formula & symmetry & method & result \\
\hline
Σ5(310) Cu boundary containing Nb solute & - & GGA-PBE & grain boundary energy -0.202 J/m²; mean solute segregation energy -1.40 eV per solute; embrittling energy -0.862 eV per solute; E$_{seg}$ (weakest-bound solute) -1.40 eV \\
ZnGe5AsF & Imma & r²SCAN & total magnetic moment per atom 0.00 μB per atom \\